ScGaP<sub>2</sub>O<sub>8</sub> (I-4m2, No. 119)
functional: r2SCAN meta-GGA
ΔH<sub>f</sub>: -2.62 eV per atom

SnPtAc (Pnma, No. 62)
functional: r2SCAN+rVV10
ΔH<sub>f</sub>: -1.07 eV per atom

3R-MoS<sub>2</sub> (R3m, No. 160)
functional: r2SCAN+D4
ΔH<sub>f</sub>: -1.00 eV per atom
experiment: MoS2 (molybdenite, C7, P63/mmc): formation enthalpy -276.1 kJ/mol (298.15 K)

SnLi<sub>2</sub>F<sub>6</sub> (P4<sub>2</sub>/mnm, No. 136)
functional: r2SCAN meta-GGA
ΔH<sub>f</sub>: -2.98 eV per atom